compound; symmetry; case; method; remark; calculated largest energy gap near the Fermi level [eV]; calculated E_LUMO − E_HOMO [eV]; measured
4H-ZnS; -; -; r2SCAN meta-GGA; -; 2.772; 2.772; band gap = 3.85 eV (4H)
In2GaAlN4; I-4; neutral O interstitial, 32-atom cell; r2SCAN meta-GGA; -; 1.229; 1.229; -
As1 Bi1 O4; I41/a, No. 88; -; DFT-LDA; -; 2.741; 2.741; -
C5 Si4 Sn1; R3m, No. 160; -; HSE06@PBE; -; 1.920; 1.920; -
C1 Si1; P3m1, No. 156; point defect P_{C} (site 1 of 5), 1/20 substitution; PW91; -; 1.133; 0.000; undoped C1 Si1 (6H, P63mc): band gap = 2.86 eV (298 K, indirect)
Hf2 O8 Ti1 Zr1; I-4, No. 82; point defect Zr_{Hf}^{×} (4-fold site), 24-atom supercell; DFT (PBEsol); -; 3.398; 3.398; -
Hf1 O8 Ti1 Zr2; I-4, No. 82; point defect Hf_{i}^{×}, 24-atom supercell; HSEsol; -; 3.094; 0.361; -
Mn1 O4 Si1; Cmmm, No. 65; point defect V_{O}^{×} (next to 1 Mn and 2 Si), 36-atom supercell; DFT-LDA; doubtful: the moment doesn't fit the electron count, so bands are partly filled on this k-mesh; 0.406; 0.000; -